compound  space group  method  colour parameter L*  a* value  b*  chroma (C*_ab)
CaMgPd  Pnma, No. 62  r2SCAN  87  -1  11  11
Ca2BiSb2  P4/mbm, No. 127  r2SCAN+rVV10  77  -4  1  4
TiNbRu  Cmcm, No. 63  r2SCAN  83  -1  1  1
MgIr2Ga  Fm-3m, No. 225  r2SCAN  73  -2  -1  2
Ga6Al7  C2/m  r2SCAN  96  0.00  0.00  0.00
Sc3Zr3TaN8  R-3m, No. 166  r2SCAN  43  -1  -26  26
YFe2B2  I4/mmm  r2SCAN  74  -1  0.00  1
TiTa5C6  C2/m  r2SCAN  72  9  17  19
Sc2TaAl9  P4/mmm, No. 123  r2SCAN  78  1  1  1
CaPd2Ga3  P6/mmm  r2SCAN  79  3  16  16
TiCoPt2  I4/mmm, No. 139  r2SCAN  81  -1  -2  2
La4ZnTe3  Cmmm  r2SCAN+rVV10  55  16  1  16
KRh2As2  I4/mmm  r2SCAN  70  -5  -4  6
MoCr4Ir  F-43m, No. 216  r2SCAN  86  -1  6  6
BiMn2PtO8  Cmmm  r2SCAN+U  56  -2  -6  6
CaCuGe3  C2/m  r2SCAN  81  0.00  3  3